Calculated properties

According to vdW-DF2, lanthanum-site yttrium (YLa) in BaLa2ZnS5 (space group I4/mcm, No. 140) (1 in 8) (remark: doubtful: it includes the strain energy of another functional's geometry) has an energy of substitution of 0.6 eV.

At the r²SCAN+D3(BJ) level, a (1 0 0)-oriented surface of Y2GaSi2 (space group Immm, No. 71) (8.0 Å film) shows a work function Φ of 3.6 eV.

At the HSEsol level, a neutral hafnium interstitial (Hf_i) in La2HfRh4Ge3 (space group P-4m2, No. 115) (30-atom cell) shows an electronic density of states near the Fermi level (within about 0.4 eV) of 0.412 states/eV per atom.

At the GGA-PBEsol level, a (1 1 0)-oriented surface of ordered W0.25Mo0.75 (space group Fm-3m, No. 225) (6.7 Å film) shows a surface energy γ of 3.3 J/m².

According to HSE06 hybrid DFT, a neutral Rh-on-Ni antisite in TaRh2Ni (space group P4/mmm) (32-atom cell) has an electronic density of states near the Fermi level (within about 0.4 eV) of 0.506 states/eV per atom.

At the DFT-LDA level, a sheet of PtV2S6 (space group C2/m) (1 layer) shows a work function Φ of 5.7 eV.

According to DFT-LDA, oxygen-site fluorine (F_O) (next to 1 Ta) in Ta2VO6 (space group C2/m, No. 12) (1 in 24) has a M_tot per cell of 13 μB and a maximum site-projected spin moment of 2.685 μB.

At the r²SCAN+D3(BJ) level, ordered ReS0.5Te1.5 (space group P-1, No. 2) shows a cell parameter a of 6.900 Å, a unit cell dimension b of 6.958 Å and a unit cell dimension c of 7.086 Å.